Sr2Pt8Ge [Amm2] was studied in DFT-r2SCAN, where its plasma frequency ω$_{p}$ equals 3.46 eV, its Fermi velocity v$_{F}$ (rms) equals 4.26 ×10⁵ m/s, its resistivity–mean free path product (ρλ) equals 18.9 ×10⁻¹⁶ Ω m², its ω$_{p}$,min equals 3.08 eV, its largest principal plasma frequency equals 4.01 eV and its ρ × λ (best axis) equals 15.0 ×10⁻¹⁶ Ω m².